First-principles data

Q: What does DLPNO-CCSD(T)/CBS//B3LYP-D4 plus ωB97M-V/SMD solvation give for the aqueous cleavage of the Si-N bond of Si(SiH3)(NH2)2-NHSiH3 (a cluster model of silicon-rich nitride) by F⁻ (3 additional explicit water molecules, 1 M etchant, associative mechanism) (remark: this method missed its lab check; the change with temperature is unreliable; the vibrations don't confirm a saddle; ωB97M-V's Si-N barriers are far below those from measured etch rates)?
A: The log10 of the reaction rate per bond in 1/s from the Eyring equation at 80 °C with 1 M etchant is -1.3.

Task: estimate the PBEsol result for an Mo adatom at a close-packed step on Mo(110) with Mg at alternate step-edge sites (remark: the same calculation in r2SCAN+rVV10 missed its lab check on barriers; the adatom is metastable, as it's lower once it enters or rearranges the surface; the added element's arrangement is assumed).
Answer: migration barrier on the upper terrace, by hopping 0.641 eV, edge-diffusion activation barrier at the lower step edge (hop mechanism) 1.015 eV, step-down diffusion barrier via the hopping mechanism, relative to the upper-edge site 2.445 eV, E$_{ES}$ (hopping), descent saddle relative to terrace saddle 2.070 eV, step-descent barrier by exchange, from the upper step edge 0.537 eV and Ehrlich–Schwöbel barrier via atomic exchange (saddle-point energy at the step minus that on the terrace) 0.162 eV

Task: estimate the r2SCAN+rVV10 result for the etch step (*Si)2SiF2 + F(g) → (*Si)SiF3 + *Si• (F• breaking the Si-Si back bond; once the site has reacted with 1 F2) on (2×1)-reconstructed Si(100) carrying one F on every dimer atom (1.18 nm^2 surface supercell) (remark: its electronic state is in doubt).
Answer: zero-point contribution to the reaction energy, referenced to the separated reactants and taken to the product 0.07 eV

Q: What does PBE0-D3(BJ)//ωB97X-D3(BJ) give for the gas-phase fragmentation of Ca(O$_{2}$CH) into atomic calcium and O$_{2}$CH (remark: not checked against measurements)?
A: The BDE at 0 K is 4.67 eV.

Q: What does HISS give for complex of one oxygen vacancy and 2 hydrogen atoms near the a-Al$_{2}$O$_{3}$/a-InGaZnO$_{4}$ interface (1.5 Å into the a-InGaZnO$_{4}$ from interface 1) (remark: one site in one model; the carrier is trapped on other atoms nearby; not checked against measurements)?
A: The total detachment energy of 2 H to free atoms, Fermi level at the conduction band edge of amorphous InGaZnO$_{4}$ is 5.60 eV.

Task: estimate the ωB97M-V/SMD//B3LYP-D4 with no outer waters result for the reaction of [Co(H$_{2}$O)$_{6}$]²⁺ with C$_{6}$H$_{4}$O$_{2}$²⁻ in water to give [Co(C$_{6}$H$_{4}$O$_{2}$)(H$_{2}$O)$_{4}$] and 2 H$_{2}$O (ligand, in any protonation state: catecholate) (remark: this method missed its lab check; the method's mean absolute error on like measurements is 8.1 log units).
Answer: log10 K$_{assoc}$ at T = 25 °C 23.9 and standard Gibbs free energy change for the reaction at 25 °C -136.6 kJ/mol

Q: What does PBEsol on rescaled r2SCAN geometries give for a free-standing 1.33 nm diameter [111] nanowire of RuAl (Pm-3m) (54 atoms per repeat, as Al27Ru27) (remark: functionals differ widely on its moments)?
A: The Fermi-level DOS per atom is 1.07 states/(eV atom).

Q: What does scalar-relativistic CCSD(T) give for an isolated pair of neutral Al and Sb atoms (lowest electronic state found, relative to the separate atoms) (remark: not checked against measurements)?
A: The pair potential V(r) at r = 0.6 Å is 736.9 eV, the pair potential V(r) at r = 0.7 Å is 457.2 eV, the pair potential V(r) at r = 0.8 Å is 280.7 eV, the pair potential V(r) at r = 0.9 Å is 173.0 eV, the pair potential V(r) at r = 1 Å is 109.4 eV and the pair potential V(r) at r = 1.1 Å is 71.28 eV.

Q: What does CCSD(T)//ωB97X-D3(BJ) give for the gas-phase dissociative electron attachment e⁻ + SiCpH3 → SiCpH2⁻ (rearranged) + H (remark: not checked against measurements)?
A: The thermochemical threshold E$_{th}$(0 K) is 2.29 eV.

Q: What does r2SCAN on r2SCAN+rVV10 geometries give for MoS$_{2}$ (2H polytype, P63/mmc) containing 7.7×10²⁰ As atoms per cm³ on 2.08% of its S lattice sites (charge-neutral periodic doped supercell of the layered bulk, at the pristine r2SCAN+rVV10 lattice parameters) (remark: the same calculation in HSE06 missed its lab check)?
A: The change in conductivity effective mass on including SOC (pristine host, rigid-band model, same hole density) is 0.0 %.

Q: What does r2SCAN+rVV10 give for tricarbonyl(trimethylenemethane)ruthenium adsorbed on a full inhibitor layer of methanesulfonic acid (bound by MeSO3H → CH3SO3* + ½ H2; 5.7 per nm²) on bare Ru(0001) (1.57 nm² cell) (remark: not checked against measurements)?
A: The adsorption energy of the intact molecule, negative when bound is -0.41 eV.

Q: What does rev-vdW-DF2 give for a parallel bilayer of HfS2 on GaS in AbbA AbC stacking (stacking sequence read from the bottom up, capital letters denote anions, lattice-matched by strain) (remark: not checked against measurements)?
A: The potential step ΔV (upper minus lower vacuum) is -132.2 mV.

Q: What does r2SCAN+rVV10 give for (0001)-oriented wurtzite Al$_{0.67}$Sc$_{0.33}$N between shorted (111)-oriented aluminum electrodes (6 cation planes thick, ordered alloy with zigzag chains of the rarer cation, fcc Al strained to fit the film, abrupt single-domain model, at the interface that the polarization points toward) (remark: not checked against measurements; an electrode reconstructed)?
A: The areal number density of aluminum–aluminum contacts between film and electrode is 3.6 per nm², the minimum Al–Al contact distance across the film/electrode interface is 2.72 Å, the avg. film-to-electrode Al–Al contact length is 2.72 Å, the 2D density of Sc(film)···Al(electrode) close contacts is 10.9 per nm², the d$_{min}$(Sc_film–Al_electrode) is 3.06 Å and the average length of interfacial contacts between Sc atoms of the film and Al atoms of the electrode is 3.12 Å.

Q: What does HSE06 give for an O vacancy near the interface of amorphous Al2O3 on amorphous InGa3Zn2O8 (0.3 Å into the amorphous InGa3Zn2O8 from interface 1, at a site bonded to 1 Al + 1 Ga + 1 Zn) (remark: one site in one model)?
A: The total spin magnetisation in charge state +2 is 0.00 μB and the shortest distance between neighboring atoms across the vacancy, Ga-Al, charge state +2 is 3.52 Å.

Task: estimate the LAK result for CaPtSi (P21/c) (r2SCAN structure, axes b < a < c).
Answer: average Fermi velocity 5.36 ×10⁵ m/s

Q: What does r2SCAN+rVV10 give for strontium-doped ZrO$_{2}$ in the polar Pca2_1 phase, Sr on 3.12% of cation sites with compensating V_O on 1.56% of O sites ((111) growth plane, 0% biaxial strain, disorder represented by a single quasi-random Zr$_{31}$SrO$_{63}$ supercell) (remark: not checked against measurements)?
A: The a-axis lattice parameter is 5.281 Å, the unit-cell parameter b is 5.066 Å and the unit-cell dimension along the c axis is 5.105 Å.

Task: estimate the binary-encounter-Bethe (BEB) theory on Hartree-Fock orbitals with an ωB97M-V threshold result for gaseous SnCl4(SMe2) (name: tetrachloro(dimethyl sulfide)tin) (remark: not checked against measurements).
Answer: electron-impact total ionization cross section (TICS) at 100 eV 23.0 Å², electron-impact total ionization cross section (TICS) at 200 eV 17.8 Å², electron-impact total ionization cross section (TICS) at 500 eV 10.2 Å² and electron-impact total ionization cross section (TICS) at 1000 eV 6.11 Å²

Q: What does r2SCAN+rVV10 give for P-for-Mo substitution in a freestanding 2H-phase MoTe$_{2}$ monolayer (remark: such values missed their lab check)?
A: The transition level ε(+1/0) measured from the VBM is 0.06 eV, the transition level ε(+1/0) measured down from the CBM is 1.12 eV, the (+1/0) transition level referenced to vacuum is -5.02 eV, the transition level ε(0/-1) measured from the VBM is 0.71 eV, the transition level ε(0/-1) measured down from the CBM is 0.46 eV and the (0/-1) transition level referenced to vacuum is -4.36 eV.

Task: estimate the PBEsol ΔSCF on r2SCAN+rVV10 geometries result for a C atom (in C5H5; bonded to H and 2 C, and to Cu of the surface; one of 4 alike) of reacted MgCp2 (split into C5H5Mg (on Cu) and C5H5 (on Cu)) on clean Cu(111) (adsorbate coverage of 1.14 per nm²) (remark: not checked against measurements; other products may be lower).
Answer: core-level C 1s binding-energy shift (relative to C bonded to H, 2 C and Mg in gaseous MgCp2, after adding the adsorbate-free surface's work function) -1.01 eV

Q: What does harmonic transition-state theory on r2SCAN+rVV10//rev-vdW-DF2 give for dissociation of adsorbed SiH$_{2}$CH$_{2}$CHCH$_{2}$ into SiHCH$_{2}$CHCH$_{2}$* and H* on Si-terminated NiSi$_{2}$(111) (remark: the same calculation in rev-vdW-DF2 missed its lab check on barriers; the saddle is mainly another motion than the bond's breaking)?
A: The lg(k$_{fwd}$/s⁻¹) at 200 °C is 5.4, the lg(k$_{fwd}$/s⁻¹) at 300 °C is 6.7, the lg(k$_{fwd}$/s⁻¹) at 400 °C is 7.6 and the log10 of the reverse rate constant in s⁻¹ at 300 °C, per site at unit coverages is 3.9.

Q: What does r2SCAN+rVV10//rev-vdW-DF2 give for the elementary step *H$_{2}$ → 2 *H on Rh(111) in the presence of 2.5 adsorbed EtCp per nm² (cell cross-section 1.57 nm^2) (remark: the same calculation in rev-vdW-DF2 missed its lab check on clean surfaces' barriers; an adsorbed state may be short-lived; it may split as it lands; the slab's lower magnetic state isn't used; the top lies below the separated reactants or products)?
A: The forward activation barrier from the adsorbed reactant is -0.17 eV.

Q: What does r2SCAN give for the 36 In atoms in amorphous In-Ga-Zn oxide (In:Ga:Zn = 2:1:1) (defect-free, quenched sample 1) (remark: such values missed their lab check, which had only other elements; a learned potential made the glass)?
A: The overall mean magnitude of the ¹¹⁵In NMR quadrupolar coupling C_Q is 200 MHz, the average magnitude of C_Q(¹¹⁵In) for the 24 In atoms bonded to 5 O is 206 MHz and the average magnitude of C_Q(¹¹⁵In) for the 11 In atoms bonded to 6 O is 188 MHz.

Task: estimate the r2SCAN with spin–orbit coupling result for IrHfGe (#62) (geometry optimized at the r²SCAN level, axis convention b < a < c).
Answer: Sharvin conductance per unit area through the (111) plane 0.353 ×10¹⁵ S/m²

Q: What does dielectric-dependent range-separated hybrid r2SCAN give for Sn on Ge's site in free-standing monolayer GeS (puckered)?
A: The q at E$_{F}$ = E$_{VBM}$ + E$_{g}$/2 is 0.00 e and the lone stable charge state is 0.00 e.

Q: What does r2SCAN give for an In atom (with a share of the trapped electrons; neighbours O at 2.09, 2.11, 2.14 and 2.33 Å; nearest metal Ga at 2.63 Å; 1.98 Å from the defect) at an O vacancy holding one H (charge -1; as H on metal; the missing O was bonded to 2 In, 1 Ga and 1 Zn; nearest metals Zn at 1.7 Å, Ga at 1.7 Å, In at 2.0 Å, In at 2.3 Å and Zn at 3.2 Å) in amorphous InGaZnO4 (cooled at 3 K/ps) (remark: not checked against measurements; a learned potential made the glass; it may ionize in a larger cell; metals trap two of the electrons, and in HSE06 such forms are almost never as stable as charge +1; without the cell's charged background, about 0.2 eV higher per unit of positive charge; with the core hole its sign may differ)?
A: The In 1s binding energy shift in the initial-state approximation, relative to the In mean in the pristine film is -0.03 eV and the initial-state indium 1s core-electron binding energy minus that of the same atom without the defect is -0.08 eV.

Q: What does RPBE//rev-vdW-DF2 give for the CH$_{2}$CHCH* → C$_{2}$H$_{2}$* + CH$_{2}$* step on the Si-terminated IrSi(011) surface, indexed with b < a < c (remark: not checked against measurements)?
A: The reaction energy for separately adsorbed reactants and products is 0.72 eV.

Q: What does B2GP-PLYP-D3(BJ)//ωB97X-D3(BJ) give for gaseous NbO(NH2)2⁻ (singlet, anion of: diamidooxoniobium)?
A: The electronic energy of the triplet state with respect to the singlet state is 0.50 eV.

Q: What does r2SCAN+rVV10 give for Si-doped polar orthorhombic Hf$_{0.5}$Zr$_{0.5}$O$_{2}$ (Pca2₁) with Si on 6.25% of cation sites (epitaxial constraint: polar phase (111), biaxial strain 0%, orientation of lowest energy for this phase, 1 SQS, Hf$_{15}$Zr$_{15}$Si$_{2}$O$_{64}$)?
A: The effective coordination of Si atoms is 4.9, the average bond distance of Si to its bonded neighbors is 1.737 Å, the effective coordination of Hf atoms is 6.4, the average bond distance of Hf to its bonded neighbors is 2.116 Å, the effective coordination of Zr atoms is 6.5 and the average bond distance of Zr to its bonded neighbors is 2.132 Å.

Q: What does r2SCAN + Landauer transport give for the fcc Al Σ5(310)[001] symmetric tilt grain boundary (remark: this method missed its lab check)?
A: The specific resistance is 0.349 fΩ m², the R̄ is 33.4 % and the Landauer–Büttiker conductance per unit area is 0.9575 ×10¹⁵ S/m².

Task: estimate the transition-state theory on optB88-vdW//r2SCAN+rVV10 result for the reaction O-H* + MoF6 → O-MoF5* + HF at a full inhibitor layer of butylphosphonic acid (bound by BuPO3H2 + OH* → PC4H10O3* + H2O; 3.4 per nm²) on non-crystalline SiO$_{2}$ with 4.1 surface OH groups per square nanometer (1.45 nm² surface unit cell, gas-phase pressure of 10 Pa) (remark: not checked against measurements; one patch of a glass that a learned potential made; the slab has a lower form; with estimated vibrations).
Answer: log10(k/s⁻¹) from the adsorbed state at 400 °C -7.3

Q: What does r2SCAN give for a Ga atom (bonded to 5 O; 2.18 Å from the defect) at an O vacancy holding two H (charge +2; as one H on metal and a hydroxyl; the missing O was bonded to 3 Ga; nearest metals Ga at 1.8 Å, Ga at 1.9 Å, Ga at 2.2 Å, Ga at 2.8 Å and Ga at 2.9 Å) in amorphous Ga2O3 (remark: not checked against measurements; a learned potential made the glass; without the cell's charged background, about 0.2 eV higher per unit of positive charge; with the core hole its sign may differ)?
A: The Ga 1s binding energy shift in the initial-state approximation, relative to the Ga mean in the pristine film is 0.68 eV and the initial-state gallium 1s core-electron binding energy minus that of the same atom without the defect is 0.77 eV.

Task: estimate the PBEsol with a finer k-mesh on r2SCAN+rVV10 geometries result for FE PbTiO$_{3}$ (tetragonal, P4mm, (001) orientation) contacted on both sides by TiN(001) electrodes shorted together (17 cation planes thick, ending in TiO2, rock-salt TiN strained to fit the film, abrupt single-domain model) (remark: the same calculation in r2SCAN+rVV10 missed its lab check; the electrode is strained by up to 8.1%; sensitive to the k-mesh; carriers spilled into the film in r2SCAN+rVV10, so barriers and fields reflect a pinned band edge, not the interface; includes any change in the interface's bonding).
Answer: change in electron Schottky barrier height on polarization reversal (P away from minus toward the electrode) 0.69 eV